Calculated properties

compound; case; functional; remark; defect segregation energy, E_seg, from the CoSi bulk to the boundary (negative for attraction) [eV]
diffusion of the Co self-interstitial along the coincidence interface of B20 CoSi(001) with Ta-terminated WC-type TaN(0001); matched at 8:21 surface cells, rotated by 0°, TaN strained by -0.5% and -1.5%; DFT-PBEsol; "the same calculation in r2SCAN missed its lab check; an idealized interface; the defect's lowest form includes an antisite, and might come apart; not relaxed in its magnetic state; the interface was relaxed in a higher electronic state"; -3.24